Computed values

According to a mean-field microkinetic model on RPBE//rev-vdW-DF2 (worse than guessing on published processes), the thermal CoSi ALD sequence Co(tmeda)Cl2/purge/SiCl4/purge/H2/purge on Co/Si-terminated CoSi(100) (doses: 10 Pa for 2 s then 100 Pa for 10 s then 100 Pa for 10 s, with 5 s purges, tmeda: tetramethylethylenediamine) (remark: this model missed its lab check; growth from the precursor alone may be false; the precursor already loosens a ligand as it lands; the model has no sink for the precursor's carbon, so any that stays limits growth; self-limited growth, off the film's composition) has a net Co growth per cycle (200 °C) of 3.6 atoms/nm², a net Si growth per cycle (200 °C) of 0.00 atoms/nm², a net Co growth per cycle (300 °C) of 3.1 atoms/nm², a net Si growth per cycle (300 °C) of 0.00 atoms/nm², a net Co growth per cycle (400 °C) of 0.67 atoms/nm² and a net Si growth per cycle (400 °C) of 0.00 atoms/nm².

At the PBEsol ΔSCF on r2SCAN+rVV10 geometries level, a C atom (in CH3; bonded to 3 H, and to Ga of the surface) of reacted GaMe3 (split into C2H6Ga (on O) and CH3 (on Ga)) on bare, unpassivated amorphous InGaZnO4 (0.86 nm⁻² coverage) (remark: its lab check passed, but had no case like this; one small patch, and a learned potential made the glass; other products may be lower) shows a core-level C 1s binding energy (from the vacuum level of the adsorbate-free surface, calibrated to one measured line) of 289.09 eV.